Computed values

HgLi2SiSTe3 in Cm by PBEsol → formation energy per atom -0.53 eV per atom